Simulation summary

When a (11-20)-oriented surface of YFrO2 (P63/mmc) (5.3 Å slab) is calculated with HSE06 hybrid DFT, the calculated E_gap is 2.33 eV.
When a (001)-oriented surface of Sr4O3F2 (C2/m) (15.3 Å slab) is calculated with r2SCAN meta-GGA, the specific surface energy is 0.36 J/m2.
We ran WC on Sr5Cu3 (Fmmm) and found that its near-Fermi-level density of states (DOS, window half-width ≈ 0.4 eV) is 0.671 states/eV per atom.
When CdZnS2 (Pm) is calculated with HSE06 hybrid DFT, the mixing energy relative to CdS and ZnS in the R3m structure is 13.57 meV per atom.
When P substituting for C in UB2C (R-3m) (1 in 6) is calculated with BEEF-vdW (remark: doubtful: it includes the strain energy of another functional's geometry), the substitution energy E_sub is 1.82 eV.
When a Ni_Pt center (site 3 of 5) in Cu5Pt7 (C2) (1 of 21 replaced) is calculated with r2SCAN meta-GGA, the substitution energy E_sub is 0.18 eV.
When Mo substituting for Al in ScAlO3 perovskite (Pnma) (1 in 8) is calculated with r2SCAN+rVV10, the substitution energy E_sub is 5.02 eV.
We ran DFT (PBEsol) on Rh2IrVY2 (C2/m) and found that its near-Fermi-level density of states (DOS, window half-width ≈ 0.4 eV) is 0.617 states/eV per atom and its mixing energy relative to Y2VIr3 and Y2VRh3 in the R-3m structure is -4.512 meV per atom.
We ran DFT (PBEsol) on N substituting for O in a sheet of CdSn2O2Br2 (16.7% N) and found that its ionization energy is 5.63 eV.
We ran r2SCAN meta-GGA on a Sn_Al center in Al2SiS (I-42d) (1 of 32 replaced) and found that its length of lattice vector a is 5.555 Å, its unit-cell edge length c is 11.31 Å, its mean distance between the dopant and its 4 nearest neighbours is 2.641 Å and its relative variation of the volume per atom is 0.774 %.
We ran HSE06 hybrid DFT on the (100) surface of Ba2Mn3As2O2 (I4/mmm) (5.9 Å film) (remark: not the ground state) and found that its net spin moment is 1.37 Bohr magnetons per atom.
When a Zn_Al center (site 2 of 11) in Al11Ti5 (Pmm2) (9.09% Zn doping) is calculated with HSE06 hybrid DFT, the near-Fermi-level density of states (DOS, window half-width ≈ 0.4 eV) is 0.479 states/eV per atom.
When a neutral Ta vacancy (next to 2 As and 4 P) in Ta3Nb3AsP5 (P1) (48-atom cell) is calculated with r2SCAN meta-GGA, the average nearest-neighbor outward relaxation at the defect site is -0.033 Å and the greatest distance moved by any host atom is 0.108 Å.
We ran HISS on a (100)-oriented surface of NbNiO4 (I41md) (9.8 Å slab) and found that its net spin moment is 0.17 Bohr magnetons per atom.
We ran DFT (PBEsol) on a (100)-oriented surface of CuSrSeF (P4/nmm) (8.0 Å slab) and found that its specific surface energy is 0.56 J/m2.
When IrLi2I2Br4 (C2/m) is calculated with MACE-MPA-0 (machine-learned potential) (remark: doubtful: it includes the strain energy of another functional's geometry), the mixing energy relative to Li2IrBr6 and Li2IrI6 in the P-31m structure is 0.301 meV per atom.
We ran MS-B86bl on Ti substituting for Hf in HfCr2Al5 (C2/m) (1 in 4) and found that its near-Fermi-level density of states (DOS, window half-width ≈ 0.4 eV) is 0.444 states/eV per atom, its spin polarization around the Fermi energy is -15.65 %, its net magnetic moment of the simulation cell (spin only) is 25.49 μ_B and its maximum atom-resolved spin moment is 3.160 μ_B.
We ran DFT-LDA on a neutral V_Sb center in BiInAu4Sb2 (I4/mmm) (supercell of 32 atoms) and found that its near-Fermi-level density of states (DOS, window half-width ≈ 0.4 eV) is 0.461 states/eV per atom.
We ran r2SCAN meta-GGA on the (0001) surface of hcp Ca (P63/mmc) (19.2 Å film) and found that its mean NN distance is 3.915 Å, its film thickness measured between the outermost atomic centers is 16.15 Å and its minimum nearest-neighbour distance is 3.906 Å.
When Pb substituting for Al (next to 9 Al and 3 Cr) in CrAl5 (C2/c) (1 in 30) is calculated with DFT (PBEsol) (remark: doubtful), the maximum atom-resolved spin moment is 0.321 μ_B.
When Ba2CN2BrI (P1) is calculated with DFT (PBEsol) (remark: doubtful: it relaxed to a cell whose proportions differ from the given one's by over 8%), the atomic volume is 27.8 Å^3/atom.
We ran N12 on the (100) surface of TlFeSe2 (C2/m) (10.3 Å film) (remark: not the ground state; doubtful) and found that its work function φ is 3.66 eV.
We ran HSE06 hybrid DFT on a Ca_Sr center in Bi2Mg2Sr (P-1) (1 of 5 replaced) and found that its calculated largest spacing between adjacent energy levels near the Fermi level is 0.479 eV and its calculated E_LUMO − E_HOMO is 0.479 eV.
When VNb3Ta4C8 (P2/m) is calculated with DFT-LDA, the near-Fermi-level density of states (DOS, window half-width ≈ 0.4 eV) is 0.374 states/eV per atom.